DFT results

monoclinic pentavanadium octasulfide (V5S8) in C2/m, (11-1) surface plane, terminated by S over S and V, from the bulk band edges; r²SCAN; electron affinity: 5.40 eV
Mg2HgZnSe4 in I-42m, (102) surface, ending in Mg2HgZnSe4 over Mg2HgZnSe4, from the bulk band edges; HSE; electron affinity: 4.35 eV
orthorhombic Ge5 S1 Te4(010) slab in Imm2, terminated by Te over Ge, from the bulk band edges; r2SCAN+rVV10; electron affinity: 4.09 eV
alpha-copper(II) niobate(001) slab, terminated by O over 2 O, from the bulk band edges; HSE; electron affinity: 5.19 eV
hexagonal scandium oxysulphide (Sc2O2S) in P63/mmc, (10-10) surface plane, terminated by half a plane of S over ScO, from the bulk band edges; r²SCAN; electron affinity: 3.67 eV
Fe2TeO6 in P42/mnm, (100) surface, ending in 3 O over Fe2Te, from the bulk band edges; HSE; electron affinity: 5.87 eV
rhombohedral Ba3 Mn2 O9 Pt1(01-12) slab in R-3m, terminated by half a plane of O over Ba, from the bulk band edges; r2SCAN+U; electron affinity: 2.79 eV
rhombohedral B2 Ba1 Ga2 O7(01-12) slab in R32, terminated by O (out of OB) over B (out of OB) and O, from the bulk band edges; HSE; electron affinity: 3.08 eV
tetragonal Ba1 Pt2 S3(100) slab in P41212, terminated by Pt over S, from the bulk band edges; r²SCAN; electron affinity: 3.35 eV
SrCu2O2 in I41/amd, (001) surface, ending in half a plane of SrO2 over 2 Cu, from the bulk band edges; r²SCAN; electron affinity: 1.53 eV
Zn2Mo3O8 in P63mc, (10-10) surface, ending in half a plane of O over O, from the bulk band edges; r2SCAN+U; electron affinity: 3.62 eV [measured: Zn2Mo3O8 (P63mc): electron affinity 4.4 eV (polycrystalline film, from UPS valence band edge and optical gap)]
tetragonal Ca2 Ge7 O16(201) slab in P-4b2, terminated by O over GeO, O, O and GeO, from the bulk band edges; HSE; electron affinity: 3.28 eV